Computed values

formula, space group, system, functional, magnetization M [μ_B/atom], experiment
MnFeNi, Cm, under uniaxial strain of -1.5% in the [010] direction, DFT (PBE), 0.00, -
Co₃BiO₈, R3̄m, -, DFT (PBE), 0.17, -
stannite-type Cu₂CoSiS₄, -, biaxially strained by +1.6% in the (001) plane, HSEsol, 0.00, -
MnNiCr₂O₆, R3, -, PBE+U, 1.10, -
IrRuCl₆, -, "2D slab, uniaxially strained by -1% along a shortest lattice vector", DFT (PBEsol), 0.12, -
NbFe₃, Fm3̄m, at the lattice parameters of NbW₃, DFT (PBE), 1.55, -
Mn₂AlB₂ MAB phase, -, under uniaxial strain of +2.4% in the [100] direction, DFT (PBE), 0.15, -
MnFePtCo5, Pmmm, -2.4% uniaxial strain along [001], DFT-LDA, 1.09, -
Mn2AlSb, P21, -0.8% biaxial strain in the (100) plane, DFT (PBE), 1.04, -
NiNbO4, P2/c, on the lattice of FeNbO4, HSE06 hybrid DFT, 0.17, -
CoFe₂O₄, Fd3̄m, at a pressure of 10 GPa, DFT-LDA, 0.71, "CoFe2O4 (spinel, Fd-3m) at ambient pressure: saturation moment per atom = 0.529 μB"
Fe₃Ni₅, Pmm2, biaxially strained by -1% in the (001) plane, DFT-LDA, 1.34, -